DFT results

Calculations on a Zn atom (neighbours O at 1.92, 1.99, 1.99 and 2.11 Å; H at 1.88 Å; nearest metal Zn at 2.78 Å; 1.88 Å from the defect) at interstitial H (charge 0; as H on metal; nearest metals Zn at 1.8 Å, Zn at 1.9 Å, In at 2.5 Å, Ga at 2.8 Å and Zn at 3.4 Å) in amorphous InGaZnO4 (cooled at 3 K/ps) with HSE06 on r2SCAN geometries (remark: a learned potential made the glass; the structure isn't a minimum in HSE06; this form is never the stable one in HSE06) yield a s-orbital spin population in the atom's PAW sphere of -0.009 electrons, a p contribution to the atom's net spin in its projector augmented-wave (PAW) sphere of 0.005 electrons and a d-orbital spin population in the atom's PAW sphere of 0.042 electrons.
Calculations on an O atom (neighbours In at 2.02 Å (which has 5 O), In at 2.15 Å (6 O), In at 2.17 Å (5 O)) in amorphous In2O3 (a-In2O3) (quenched sample no. 2, free of defects, convolved with a 1 eV broadening function, energies calibrated on the observed peak of ZnO) with r2SCAN with half a core hole (remark: such values missed their lab check; a learned potential made the glass) yield a X-ray absorption onset E_onset at the O K edge (0.25 Mb criterion) of 531.03 eV, an O K-edge XAS centroid (528–548 eV) of 538.18 eV, an energy of the 1st of 3 peaks in the oxygen K-edge X-ray absorption spectrum of 533.7 eV, an energy position of oxygen K-edge XANES peak 2 of 3 of 537.1 eV and an O K-edge photoabsorption peak location (no. 3 of 3) of 539.7 eV.
With HSE06, we obtain for S-site Ge in free-standing 2H-WS2 single layer (remark: such sites, shapes and spins missed their lab check) a M_tot (spin only, q = -1) of 1 Bohr magnetons, a d(Ge–W) to the nearest neighbour at q = -1 of 2.52 Å, a Bader net charge on germanium in charge state -1 of 0.01 e, a M_tot (spin only, q = -2) of 0.0 Bohr magnetons, a d(Ge–W) to the nearest neighbour at q = -2 of 2.64 Å and a Bader net charge on germanium in charge state -2 of -0.03 e.
Calculations on Al (single atom) / free-standing pristine 1L 1H-TaS2 (where the atom settles on the sheet) with rev-vdW-DF2 (remark: the same calculation in r2SCAN+rVV10 missed its lab check) yield an atom-to-midplane distance of the sheet of 2.94 Å.
Calculations on a neutral S atom interacting with a neutral Ir atom in vacuum (lowest-energy state found, separate α and β spatial orbitals) with scalar-relativistic r2SCAN yield an expectation value of the total spin-squared operator S² at r = 1.3 Å of 0.76, an expectation value of the total spin-squared operator S² at r = 1.4 Å of 0.76, an expectation value of the total spin-squared operator S² at r = 1.5 Å of 0.76, an expectation value of the total spin-squared operator S² at r = 1.6 Å of 0.77, an expectation value of the total spin-squared operator S² at r = 1.8 Å of 3.78 and an expectation value of the total spin-squared operator S² at r = 2 Å of 3.78.
Calculations on a C atom (bonded to 3 H and N; one of 4 alike) of intact adsorbed SiMe2(NMe2)2 on clean Ir(111) surface (adsorbate coverage of 0.98 per nm²) with r2SCAN+rVV10 yield a C-H bond length (min) of 1.09 Å, a maximum C–H bond length of 1.10 Å, an interatomic distance between bonded C and N atoms of 1.49 Å and a perpendicular height above the outermost heavy atom of the adsorbate-free substrate of 2.9 Å.
Calculations on the dissociation of SiBrI* into SiBr* and I* on Si-terminated hexagonal MoSi2(10-11) with harmonic transition-state theory on rev-vdW-DF2 (remark: this method missed its lab check on barriers; the surface itself rearranges; the saddle has no imaginary mode on a rigid slab; the barrier may be too low, as DFT didn't follow the whole path) yield a log10(k_f/s⁻¹) at 200 °C of 9.3, a log10(k_f/s⁻¹) at 300 °C of 9.9, a log10(k_f/s⁻¹) at 400 °C of 10.3 and a log10 of the reverse reaction rate per site in s⁻¹ at unit coverages and 300 °C of 4.8.
With HSE06 ΔSCF, we obtain for an O atom (bonded to 1 Al at 1.75 Å, 1 Ga at 1.85 Å and 1 Zn at 1.97 Å; 3.9 Å from the defect's centre; 0.2 Å into the amorphous InGa3Zn2O8 from the interface) at an O vacancy with added 2 H (charge +2; 0.9 Å into the amorphous InGa3Zn2O8 from the interface) in a stack of amorphous Al2O3 on amorphous InGa3Zn2O8 (remark: atoms' shifts narrowly missed their lab check; one small model of the interface; includes a wider rearrangement of the stack) an O 1s BE shift vs. the same atom without the defect of 0.05 eV.
With DD-PBE0, we obtain for O interstitial in amorphous In-Ga-Zn-O (In:Ga:Zn = 1:1:2) (at a site where it rests at charge 0 as a peroxide ion, with O bonded to Ga at 1.97 Å, Ga at 2.05 Å, and O bonded to Ga at 1.92 Å, Zn at 1.95 Å, Fermi level at the conduction band minimum, against ½O2) (remark: a learned potential made the glass; not checked against measurements, and a related check on crystals missed; a single hole may be bound too weakly; one site in one model; includes a lasting rearrangement of the glass) a defect formation energy, q = -1 of 0.05 eV.
Calculations on oxygen vacancy in amorphous In–Zn–O (In:Zn = 1:3) (mean value over samples) with HSE06 (relaxed in HSE06) (remark: a learned potential made the glass; not checked against measurements; the RPA puts such levels lower in energy; some of its traps are shallow in r2SCAN, and may ionise in a larger cell) yield a trap depth below E_C of the (+2/0) level, with the energetically preferred site taken for each charge of -0.33 eV.
Calculations on the gas-phase dissociative ionization e⁻ + TaCl3(OtBu) → TaCl2(OtBu) + Cl⁺ + 2 e⁻ with ωB97M-V//ωB97X-D3(BJ) (remark: not checked against measurements; spin-contaminated) yield a 0 K thermochemical limit for the reaction of 17.22 eV.
With LDA, we obtain for rutile TiO2 ((100) film strained 25% of the way to the lattice of IrO2, space group P42/mnm, the ideal rutile cell's axes) (remark: the same calculation in r2SCAN+rVV10 missed its lab check; functionals disagree on whether it's polar; r2SCAN+rVV10 missed a lab check of how strain shifts anatase's soft mode; undoped rutile TiO2 comes out much too soft) a frequency of the a-polarised soft phonon of 110 cm^-1, a soft phonon frequency for polarization along b of 109 cm^-1, a frequency of the soft mode polarized along c of 59 cm^-1, a relative contribution of the soft mode to the lattice dielectric constant along a of 0.98, a soft-mode fraction of the ionic dielectric tensor component ε_ion,bb of 0.98 and a relative contribution of the soft mode to the lattice dielectric constant along c of 1.